one-shot HSE06 on r²SCAN+rVV10 orbitals and geometries predicts that a freestanding (100)-oriented brookite (Pbca) TiO$_2$ film 6 cation layers thick (indexed on a 9.2 × 5.4 × 5.1 Å cell, with 1 H2O taken up on each face per 28 Å² cell) (remark: not checked against measurements; these methods wrongly put other TiO2 phases below rutile) has an energy relative to the bulk rutile (P42/mnm) phase and free H2O at 0 K of 52.2 meV per cation and an energy of the crystal that it was cut from relative to the bulk rutile (P42/mnm) phase of -42.7 meV per cation.

rev-vdW-DF2//r²SCAN+rVV10 gives the reaction Cu(dmae)* + Cl* + Hdmae(g) → Cu(dmae)2* + HCl(g) (dmae = 2-dimethylaminoethoxide) at a top Cu atom (originally bonded to 4 Cl) on CuCl$_2$(001) facet (1.67 nm² cell) (remark: not checked against measurements; a ligand is more a radical than an anion; a lower magnetic state may exist; a state may be metastable; its electronic state is in doubt) a reaction energy of the ligand's uptake of 0.52 eV.

DFT-r2SCAN predicts that an In atom (bonded to 6 O; 3.76 Å from the defect) at an O vacancy (charge +2; the missing O was bonded to 1 In and 2 Ga; nearest metals Ga at 2.3 Å, In at 2.5 Å, Ga at 2.6 Å, In at 3.1 Å and In at 3.6 Å) in amorphous mixed oxide of indium, gallium and zinc in the atomic proportions 2:1:1 (remark: such values missed their lab check, which had only other elements; a learned potential made the glass) has a quadrupole coupling C_Q of ¹¹⁵In of 280 MHz and a field-gradient asymmetry η of 0.29.

harmonic transition-state theory on RPBE//rev-vdW-DF2 gives the surface reaction H$_2$O_ads → OH_ads + H_ads on Rh(111) with 7.9 × 10¹⁴ cm⁻² of preadsorbed O (1.01 nm² cell) (remark: the layer rearranges into a higher form than its reference, and a lower one may exist; the barrier may be too high, as the path starts above the reactants' lowest state; the search may have missed a lower arrangement of the layer) a log10 of the forward rate constant in s⁻¹ (200 °C) of -7.6, a log10 of the forward rate constant in s⁻¹ (300 °C) of -4.0, a log10 of the forward rate constant in s⁻¹ (400 °C) of -1.5 and a log10 of the backward rate constant in s⁻¹ (300 °C, per site at unit coverages) of 6.3.

scalar-relativistic MP2 gives an isolated neutral Co–Kr atom pair (lowest electronic state found, head-on collision, by centre-of-mass energy) (remark: not checked against measurements) a distance of closest approach (at 30 eV) of 1.274 Å, a distance of closest approach (at 100 eV) of 1.012 Å, a distance of closest approach (at 300 eV) of 0.799 Å, a distance of closest approach (at 1000 eV) of 0.577 Å and a distance of closest approach (at 3000 eV) of 0.4001 Å.

DFT-PBEsol predicts that the band of the twist of CH2 bonded to C and N (mixed with the rock of CH3 bonded to C; 3 modes per cell) at the reacting site before the step O-H* + O-Hf(NEtMe)3* → (O)2Hf(NEtMe)2* + HNEtMe (earlier: Hf(NEtMe)4 binds at O-H and loses NEtMe as HNEtMe) on amorphous SiO2 with 4.1 OH per nm² (1.5 nm² cell) (remark: not checked against measurements; one small patch, and a learned potential made the glass; rough, from few k-points) has an infrared intensity (per cell, summed over both in-plane directions) of 14 km/mol.

ωB97M-V//ωB97X-D3(BJ) predicts that the gas-phase dissociation MoO(acac)⁺ → MoO⁺ + acac (acac: acetylacetonato) (remark: not checked against measurements; a ground state's spin is unsure) has a dissociation energy at 0 K of 6.17 eV.

DFT-HSE06 gives N$_{O}$–H$_{i}$ in alpha-Al$_2$O$_3$ (R$\bar{3}$c, #167) (charge +1, spin 1/2, about C1 symmetry) a net spin on all the Al atoms of 0.02 electrons, a net spin on all the H atoms of 0.03 electrons, a net spin on all the N atoms of 0.66 electrons and a net spin on all the O atoms of 0.28 electrons.

r²SCAN+rVV10 gives (0001)-oriented wurtzite Al$_{0.67}$Sc$_{0.33}$N between short-circuited titanium-terminated TiN(111) electrodes (16 cation planes thick, ordered alloy with zigzag chains of the rarer cation, rock-salt TiN strained to fit the film, abrupt single-domain model, at the interface that the polarization points away from) (remark: not checked against measurements; the electrode is strained by up to 5.6%) a distance from the film's outermost cations to the electrode's first plane of 2.46 Å, a buckling of the electrode's first plane of 0.09 Å, a Bader charge of the nearer half of the electrode of 5.86 e/nm², a mean Bader charge of the film's outermost N of -2.18 e and a greatest height of the film's N beyond its outermost cations of 0.85 Å.

optB88-vdW on rev-vdW-DF2 geometries predicts that an ordered monolayer of the amine C12H27N (R-NH2 → RNH2*, R = dodecyl) on adsorbate-free TiN(100) (3.2 molecules per nm², 2 per cell) (remark: this kind of calculation missed its lab check; such changes were mostly too negative; noisy by about 0.05 eV) has a change in work function on coating of -1.59 eV.

r²SCAN + transition-state theory predicts that an O vacancy in amorphous Ga-Zn oxide (Ga:Zn = 5:1) (174-atom sample no. 7) (remark: a learned potential made the glass; not checked against measurements) has an activation energy of the defect's diffusivity (charge +2, 100 to 400 °C) of 1.36 eV and a log10 of the diffusivity's Arrhenius prefactor in cm²/s (charge +2, 100 to 400 °C) of -1.7.

r²SCAN+rVV10//rev-vdW-DF2 gives HfCl$_3$ (P6$_3$/mcm, #193) (remark: not checked against measurements; has imaginary modes; open d shells are described poorly without a U) a harmonic free energy of formation at 200 °C (from solid Hf and Cl2 gas at 1 bar) of -1.720 eV/atom, a harmonic free energy of formation at 300 °C (from solid Hf and Cl2 gas at 1 bar) of -1.663 eV/atom and a harmonic free energy of formation at 400 °C (from solid Hf and Cl2 gas at 1 bar) of -1.607 eV/atom.

PBEsol ΔSCF on r²SCAN+rVV10 geometries gives a surface Si atom (bonded to F and 2 Si, and to F of the adsorbate; 1.4 Å below the adsorbate-free surface's top heavy atom; one of 2 alike) beside reacted XeF2 (split into Xe (with no bond to the surface) and 2 × F (on Si)) on Si(100)-(2×1) with the dangling bond of every dimer atom saturated by one F (coverage 0.85 per nm²) (remark: its lab check passed, but had no case like this; other products may be lower) a core-level Si 2p3/2 binding energy (from the vacuum level of the adsorbate-free surface, calibrated to one measured line) of 107.62 eV and a core-level Si 2p3/2 binding-energy shift (relative to the substrate's own line) of 1.98 eV.

ωB97X-D3(BJ) predicts that gaseous benzotriazole⁺ (doublet, cation of: benzotriazole) has a shortest N-N bond length of 1.245 Å and a longest N-N bond length of 1.424 Å.

LAK on r²SCAN geometries predicts that an O atom (bonded to 1 In, 1 Ga and 2 Zn; 3.97 Å from the defect) at interstitial H (charge -1; as a hydroxyl; nearest metals Zn at 2.3 Å, Ga at 2.4 Å, Zn at 2.6 Å, Ga at 2.7 Å and Zn at 2.7 Å) in amorphous InGaZnO4 (remark: such values missed their lab check; a learned potential made the glass; the structure isn't a minimum in HSE06; it may ionize in a larger cell; metals trap two of the electrons, and in HSE06 such forms are almost never as stable as charge +1; includes a lasting rearrangement of the glass; the sign means little, as η is near 1) has a quadrupole coupling C_Q of ¹⁷O of -2.27 MHz.

rev-vdW-DF2 gives a single Ag adatom on monolayer h-BN (unreacted with the surface) (remark: the same calculation in r2SCAN+rVV10 missed its lab check) a binding energy against the free atom (positive if bound) of 0.19 eV.

PBEsol on HSE06 geometries gives a Fe$_{Zr}$ center in monoclinic ZrO$_2$ (P2$_1$/c, #14) (charge 0, spin 2, about C1 symmetry, nucleus: O with 1 Fe at 1.82 Å and 2 Zr at 2.15 to 2.20 Å, 1.82 Å from the atom with the most spin) (remark: the ground state is unsure) an isotropic ¹⁷O hyperfine coupling a of -4.04 MHz, an axial ¹⁷O hyperfine coupling b (A∥ = a + 2b) of 3.71 MHz, a quadrupole coupling eQVzz/h of ¹⁷O of -4.23 MHz and a net spin on the atom (in its Voronoi cell) of 0.162 electrons.

TASK on r²SCAN geometries predicts that C2/m β-Ga$_2$O$_3$ with 5.56% Br-for-O substitution (3.2×10²¹ dopants per cm³) (periodic array of neutral dopants, site beside 3 Ga (1 of them tetrahedral), at the undoped r2SCAN lattice, no spin-orbit coupling) (remark: not checked against measurements; forms that distort the whole host were lower) has a shift of the valence band edge on doping (aligned at the host's cores) of 0.285 eV, a spectral weight kept by the valence band edge of 62 %, a share of the valence band edge on Br of 23 %, a shift of the conduction band edge on doping (aligned at the host's cores) of -0.136 eV, a spectral weight kept by the conduction band edge of 90 % and a share of the conduction band edge on Br of 1.7 %.

r²SCAN+rVV10 predicts that a surface W atom (bonded to 10 W, and to Mo and Cl of the adsorbate; level with the adsorbate-free surface's top heavy atom; one of 2 alike) beside the adsorbed product of the step MoCl5 → MoCl4* + Cl* on bare W(110) slab (coverage 0.88 per nm²) (remark: the product may have lower forms) has a shortest bond length W-W of 2.67 Å, a longest bond length W-W of 3.19 Å, a bond length W-Mo (to the adsorbate) of 2.50 Å and a bond length W-Cl (to the adsorbate) of 2.52 Å.

r²SCAN+rVV10 predicts that EtOH adsorbed on 4H-SiC(0001), with one H on each top Si atom (coverage 1.02 per nm², intact) has a deformation energy of the surface of 0.00 eV, a deformation energy of the adsorbate of 0.00 eV, an interaction energy of the deformed adsorbate and surface of -0.22 eV and a nonlocal dispersion term of the adsorption energy of -0.16 eV.

scalar-relativistic CCSD(T) predicts that an isolated neutral Ar–Re atom pair (lowest electronic state found, head-on collision, by centre-of-mass energy) (remark: not checked against measurements) has a distance of closest approach (at 300 eV) of 0.840 Å and a distance of closest approach (at 1000 eV) of 0.602 Å.

r²SCAN molecular dynamics predicts that one impact of a neutral 4 eV Xe atom on bare Pt(111) (incident at 45° from the normal, on a line that passes 1.71 Å from Pt at the top and 0.47 Å from Pt at the top, slab at 0 K, depths below the host's highest atom, negative above it) (remark: one trajectory, not a mean) has a kinetic energy of the slab (at 142.2 fs) of 0.25 eV, a kinetic energy of the slab (at 172.2 fs) of 0.65 eV, a kinetic energy of the slab (at 244.2 fs) of 0.44 eV, a kinetic energy of the slab (at 304.2 fs) of 0.52 eV, a kinetic energy of the slab (at 364.2 fs) of 0.68 eV and a kinetic energy of the slab (at 430.2 fs) of 0.53 eV.

DFT-r2SCAN predicts that an O atom (bonded to 4 Zn; 3.89 Å from the defect) at interstitial H (charge -1; as H on metal; nearest metals Ga at 1.6 Å, Zn at 2.0 Å, Zn at 2.8 Å, Zn at 2.9 Å and Zn at 3.1 Å) in a-Ga-Zn-O (cation ratio Ga:Zn = 1:5) (remark: such values missed their lab check; a learned potential made the glass; usually not the lowest form at this charge; includes a lasting rearrangement of the glass) has a quadrupole coupling C_Q of ¹⁷O of -2.46 MHz and a field-gradient asymmetry η of 0.84.

DFT-HSE06 gives SrIrIn$_2$ (Cmcm, #63) (r2SCAN structure, axes a < c < b) a ballistic conductance per area (across the (111) plane) of 0.489 ×10¹⁵ S/m².